SiO2/Si(110), O atom (bonded to 1 B at 1.35 Å and 1 Si at 1.60 Å with an angle of 151°; bonded to the added B; 4.2 Å into the amorphous SiO2 from the interface) at a Si dangling bond (backed by three O) with B in place of the Si (charge 0; 4.1 Å into the amorphous SiO2 from the interface) in a stack by PBEsol ΔSCF on HSE06 geometries (remark: atoms' shifts narrowly missed their lab check; one small model of the interface) → O 1s core-electron binding energy shift (ΔCEBE), zeroed at the interior average of the amorphous SiO2 film without the defect 0.02 eV, initial-state term of the O 1s XPS chemical shift, measured from the mean peak position within the amorphous SiO2 layer of the model without the defect -0.08 eV, total minus initial-state O 1s BE shift, both measured from the mean line inside the amorphous SiO2 with the defect absent 0.10 eV
the reaction Sc(Me-amd)Cp2* → ScCp2* + Me-amd* on Al/Sc-terminated Al3Sc(111) precovered with 6.9 H per nm², 2.03 nm² cell, Me-amd: N,N'-dimethylacetamidinate by optB88-vdW//rev-vdW-DF2 (remark: the same calculation in rev-vdW-DF2 missed its lab check on clean surfaces' barriers; the search may have missed a lower arrangement of the layer; only an estimate, as no saddle converged; the clean surface's value is doubtful; further bonds break past the saddle; it binds differently on the clean surface) → transition-state energy relative to that on the clean surface, both referenced to the gas phase 1.07 eV
c-indium oxide, Zn_In center, In(C2) site, charge 0, 1 unpaired electron, defect density 1×10^20 cm^-3 by HSE06 (partly with r2SCAN force constants) + T-matrix and Boltzmann transport (remark: the same calculation in r2SCAN missed its lab check; leaves out scattering by the defect's spin or reorientation; the change in the bonds probably reaches beyond the atoms calculated) → average inverse phonon lifetime due to defects at 0.5 THz 0.14 ns⁻¹, average inverse phonon lifetime due to defects at 1 THz 2.2 ns⁻¹, average inverse phonon lifetime due to defects at 1.5 THz 11 ns⁻¹, average inverse phonon lifetime due to defects at 2 THz 31 ns⁻¹, average inverse phonon lifetime due to defects at 3 THz 84 ns⁻¹, average inverse phonon lifetime due to defects at 4 THz 59 ns⁻¹
amorphous In-Zn oxide (In:Zn = 5:1), In atom (bonded to 5 O; to 7 O without the defect; 2.49 Å from the defect) at an O vacancy with one H 3.4 Å away (charge -1; as H on metal; the missing O was bonded to 3 In and 1 Zn; the metals nearest to the vacant site are In at 1.7 Å, In at 2.0 Å, In at 2.4 Å, In at 2.5 Å and Zn at 3.7 Å) by r²SCAN (remark: not checked against measurements; a learned potential made the glass; the structure isn't a minimum in HSE06; it may ionize in a larger cell; metals trap two of the electrons, and in HSE06 such forms are almost never as stable as charge +1; without the cell's charged background, about 0.2 eV higher per unit of positive charge; with the core hole its sign may differ) → initial-state In 1s core-level binding energy shift relative to the In average in the defect-free film 0.35 eV, defect-induced initial-state shift in the In 1s binding energy of the same atom 0.10 eV
In diffusion in fcc Rh (bulk) by r²SCAN (remark: this method missed its lab check) → diffusion barrier of the In_RhV_Rh pair 1.88 eV
H interstitial in amorphous In-Ge-O (In:Ge = 5:1), sample #1 (155 atoms), Fermi level at the CBM, relative to ½H2 by HISS (remark: a learned potential made the glass; not checked against measurements) → formation energy at the most stable site in charge state +1 -0.78 eV, defect formation energy at the lowest-energy site (q = -1, only the hydride counted for q = -1) 0.76 eV, formation energy E_f at the most favorable site for OH with two neighboring trapped electrons at charge -1 0.19 eV
SiH2I2(ads) → SiHI2(ads) + H(ads) on CoSi2(111) (Si termination, Cl precoverage 9.0 nm⁻²), simulation cell of 1.12 nm² in the surface plane by r2SCAN+rVV10//rev-vdW-DF2 (remark: the same calculation in rev-vdW-DF2 missed its lab check on clean surfaces' barriers; the surface itself rearranges; the layer rearranges into a higher form than its reference, and a lower one may exist; may include a further rebuilding of the surface) → E_TS − E_IS, with the adsorbed reactant as initial state 2.71 eV, reverse E_a relative to isolated adsorbed products 2.00 eV, TS energy vs. gas-phase reactant 2.31 eV
Al3Pd2 (space group P-3m1, #164), free-standing 1.2 nm diameter [2-1-10] nanowire, 30 atoms per unit cell, composition Al18Pd12, T = 300 K, transport along the wire axis by RPBE on rescaled r2SCAN geometries (remark: not checked against measurements) → conductance in the ballistic limit (Fermi energy shifted by -0.2 eV) 7.84 G₀, conductance in the ballistic limit (Fermi energy shifted by -0.1 eV) 6.92 G₀, conductance in the ballistic limit (Fermi energy shifted by +0.1 eV) 8.05 G₀, conductance in the ballistic limit (Fermi energy shifted by +0.2 eV) 7.55 G₀
AuAl2 (space group Fm-3m), fluorite-type structure, in shear on (111) along [11-2], other stresses relaxed by RPBE (remark: not checked against measurements; in r2SCAN an instability sets in before the peak) → shear strain (engineering) at peak stress 24.5 %
clean InAs(110), reaction GaCH3(g) → GaCH3* (adsorption of a growth species), 1.57 nm² cell by rev-vdW-DF2//r2SCAN+rVV10 (remark: not checked against measurements) → adsorbate binding energy E_b (negative if bound) -1.46 eV
F at the (11-23)[1-100] symmetric tilt grain boundary in hcp Ru, 1.21 solute atoms per nm² by r²SCAN (remark: this method missed its lab check) → strongest-binding-site segregation energy, relative to the most stable site in bulk Ru (negative if bound) -2.09 eV
amorphous In-Ga-Zn oxide (In:Ga:Zn = 1:4:1), O atom (bonded to 3 Ga; 3.35 Å from the defect) at interstitial H (charge -1; as H on metal; nearest metals Ga at 1.6 Å, Ga at 1.8 Å, Zn at 2.8 Å, Ga at 3.1 Å and In at 3.2 Å) by LAK on r2SCAN geometries (remark: such values missed their lab check; a learned potential made the glass; usually not the lowest form at this charge) → ¹⁷O quadrupolar coupling constant C_Q 4.23 MHz
F-terminated Si(110) (one F per surface Si atom), etch step (*Si)(*SiF)SiF2 + F(g) → (*SiF)SiF3 + *Si• (F• breaking the Si-Si back bond; once the site has reacted with 1 F2), periodic slab with a lateral area of 1.25 nm² by r2SCAN+rVV10 → ZPE correction to the reaction energy (separated reactants → product) 0.06 eV
Al(N(CH3)2) adsorbed on Al/Rh-terminated RhAl(110) precovered with 5.9 P per nm², 1.01 nm² cell by rev-vdW-DF2 (remark: the surface itself rearranges) → closest Al(ads)–P(surf) contact 2.36 angstrom, closest Al(ads)–Rh(surf) contact 2.58 angstrom, shortest Al-Al bond length at the adsorbate/surface interface 2.67 angstrom, closest N(ads)–Al(surf) contact 2.09 angstrom, d(Al–N) in the adsorbate 1.91 angstrom, d(C–N) in the adsorbate 1.48 angstrom
pristine GaN(10-10), band of the symmetric C-H stretch of CH3 bonded to Si (the lower in wavenumber of 2 such; one mode per cell) at the reacting site after the step SiMe3(NMe2) → SiMe3* + NMe2*, lateral cell size 1.0 nm² by PBEsol (remark: the product may have lower forms) → harmonic normal-mode frequency 2890 cm-1
a bilayer of SnSSe (Se-Sn-S from the bottom) on SnS2 in AbC CaB stacking, sites lettered from the bottom, anions in capitals, strained to a common lattice by rev-vdW-DF2 (remark: not checked against measurements) → electrostatic potential of the top vacuum region relative to the bottom one -338.5 mV
nonpolar o-phase (Pbcn) HfO2 (010) film with 6 layers of metal ions and vacuum on both sides, indexed with a = 4.9 Å, b = 5.7 Å, c = 5.2 Å, coverage of 2 H2O per 25 Å² on each surface by PBEsol on r2SCAN+rVV10 geometries (remark: the same calculation in r2SCAN+rVV10 missed its lab check; it may have no barrier to the lower form; only metastable) → γ_surf (mean of both faces, relative to the crystal and free H2O at 0 K) -0.2 J/m², E_ads per H2O on the clean slab (negative if exothermic) -1.304 eV
Zn(C2H5)2Br* dissociation to Zn(C2H5)2* + Br* at the (110) surface of tungsten by harmonic transition-state theory on RPBE//rev-vdW-DF2 (remark: only an estimate, as no saddle converged; a reactant or product has no intact minimum) → log10 of the reverse rate constant in s⁻¹ at 300 °C, per site at unit coverages -5.9
sinoite (disilicon dinitride oxide), Sb_Si center, spin state with total moment 1 μB for defect charge -2 and 0 μB for defect charge -3, metastable form of the defect at charge -3 by DD-r2SCAN (remark: one charge is never the lowest (negative U); the same atoms are lower as another defect) → mass-weighted structural difference ΔQ = (Σ m_i ΔR_i²)^½ between charge states -2 and -3 3.04 amu^½ Å, maximum displacement of any atom between the q = -2 and q = -3 geometries 0.48 angstrom
amorphous Ga-Zn oxide (Ga:Zn = 5:1), O atom (bonded to 2 Ga and 2 Zn; 3.89 Å from the defect) at an O vacancy with one H 2.0 Å away (charge -1; as H on metal; the missing O was bonded to 3 Ga; the metals nearest to the vacant site are Ga at 1.2 Å, Ga at 1.5 Å, Ga at 2.9 Å, Ga at 3.3 Å and Ga at 3.5 Å) by LAK on r2SCAN geometries (remark: such values missed their lab check; a learned potential made the glass; metals trap two of the electrons; includes a lasting rearrangement of the glass) → ¹⁷O quadrupolar coupling constant C_Q 4.34 MHz
hydroxylated alpha-phase Al2O3 (0001) with 15.3 × 10¹⁴ bridging OH groups per cm², intact adsorbed PhSH, at a coverage of 0.73/nm² by r2SCAN on r2SCAN+rVV10 geometries → adsorbate-induced vacuum level shift relative to the adsorbate-free surface 0.29 eV
the reaction CH3C(CH)O* → CH2C(CH)O* + H* on Al/Ru-terminated RuAl(110) by harmonic transition-state theory on optB88-vdW//rev-vdW-DF2 (remark: the same calculation in rev-vdW-DF2 missed its lab check on barriers) → log10 k_fwd (s⁻¹) at 200 °C 6.1, log10 k_fwd (s⁻¹) at 300 °C 7.2, log10 k_fwd (s⁻¹) at 400 °C 8.1, log10 of the reverse rate constant in s⁻¹ at 300 °C, per site at unit coverages 6.7
(OH + H)/Ge(100)-(2×1) (one pair per dimer, all OH on one side of the row), N atom (in C6H18N3Sn; bonded to 2 C and Sn; one of 3 alike) of the adsorbed product of the step O-H* + Sn(NMe2)4 → O-Sn(NMe2)3* + HNMe2, at a coverage of 0.78/nm² by HSE06 ΔSCF on r2SCAN+rVV10 geometries (remark: its lab check passed, but had no case like this; the product may have lower forms) → binding energy E_b of the nitrogen 1s level with respect to the vacuum level of the surface without adsorbates (calibrated to one measured line) 403.10 eV
rutile-structured TiO2 with Ti-site co-substitution of 1 La and 1 V per 16-f.u. supercell, most stable configuration found, cell and ions fully relaxed, P1 symmetry, ideal rutile axes (a ≤ b) by LDA (remark: the same calculation in r2SCAN+rVV10 missed its lab check; the rutile cell is partly reconstructed; the rutile cell can't hold a distortion that may lower it; the cell is polar, so this may be a frozen ferroelectric's response; undoped rutile TiO2 comes out much too soft) → soft phonon frequency for polarization along a 148 cm-1, ω_soft (E ∥ b) 96 cm-1, ω_soft (E ∥ c) 74 cm-1, soft-mode fraction of the ionic dielectric constant along a 0.41, soft-mode fraction of the ionic dielectric constant along b 0.14, fractional soft-mode contribution to ε_ion along c 0.11
(Y, V)-codoped t-HfO2 (P42/nmc) with dopants on 9.38% and 9.38% of cation sites, respectively, unstressed, disorder represented by a single Hf26Y3V3O64 quasirandom cell by HSE06 (remark: not checked against measurements; the tetragonal cell is distorted, and is tetragonal only on average) → calculated energy band gap (counting any defect levels) 3.9 eV
4H-silicon carbide, P_C–Mg_Si pair, 4H polytype, charge 0, spin 1/2, on the quasi-cubic site of C and the quasi-cubic site of Si, about Cs symmetry, nucleus: Si with 4 C at 1.87 to 1.91 Å, 1.88 Å from the atom with the most spin by r2SCAN on HSE06 geometries (remark: the isotropic part lacks core polarization) → isotropic ²⁹Si hyperfine parameter A_iso 24.0 MHz, A_dip(²⁹Si) (A∥ = A_iso + 2A_dip) -0.71 MHz
the aqueous cleavage of the Si-O bond of Si(OH)3-OSi(OH)3 (a cluster model of SiO2) by HF, 4 further explicit waters, etchant at 1 mol/L, associative path by ωB97M-V/SMD//B3LYP-D4 (remark: this method missed its lab check; the change with temperature is unreliable) → Gibbs free energy barrier at 80 °C (largest rise from the reactants or any preceding minimum) 70.0 kJ/mol, log10 of the reaction rate per bond in 1/s from the Eyring equation at 80 °C with 1 M etchant 2.5
titanium (Ti) (space group P6_3/mmc, #194), free-standing 0.61 nm diameter [2-1-10] nanowire, 5 atoms/cell, 300 K, I ∥ wire axis by r²SCAN (remark: not checked against measurements; partly reconstructed from the ideal cut; magnetic here, unlike the bulk, perhaps spuriously; a lower magnetic state may have been missed) → ballistic conductance G_b 2.89 G₀, Sharvin conductance per unit cross section G_Sh/A 0.759 ×10¹⁵ S/m², ballistic conductance per unit area relative to bulk 1.24, σ/σ_bulk (same constant τ) 1.36, percentage of ballistic conductance carried by majority-spin electrons 36 %
zinc-blende gallium arsenide (space group F-43m, #216), As_i center, spin state with total moment 0 μB for defect charge +1 and 1 μB for defect charge 0, metastable form of the defect at charge 0 by HSE06 → (+/0) level relative to the valence band maximum 1.04 eV, (+/0) level's depth below the conduction band minimum 0.30 eV
amorphous Al3O3N, one N2 molecule, at one cell's lowest site, centred 2.15 Å from the nearest atom of the undisturbed glass, closest contact N to Al 2.36 Å by rev-vdW-DF2 on r2SCAN+rVV10 geometries (remark: not checked against measurements; a learned potential made the glass; for the intact gas, which may also react with the glass) → E_sol (vs. free gas, < 0 if bound) 2.08 eV
α-gallium oxide (space group R-3c, #167), Sc_Ga center by DD-RSH-CAM (remark: a further charge may be stable) → only thermodynamically stable charge state 0.00 e
wurtzite GaN with 16.7% Zn and 16.7% Ti on the cation sublattice, (0001) film under +2% biaxial strain, one quasirandom Ga32Zn8Ti8N48 supercell, lowest of the unconstrained polarization-reversal paths found, 48 f.u. reversed by r2SCAN+rVV10 (remark: not checked against measurements) → energy barrier for polarization reversal 88.9 meV per formula unit